Computed values

Compound; System; Theory; Remark; Distance from the projectile to its nearest atom (at 112.5 fs) [Å]
clean (-111) surface of monoclinic HfO2; one impact of a neutral 50 eV Ar atom, incident at 75° from the normal, on a line that passes 0.52 Å from O at the top and 1.84 Å from Hf 0.9 Å below the top, slab at 0 K, depths below the host's highest atom, negative above it; r2SCAN molecular dynamics; one trajectory, not a mean; 3.27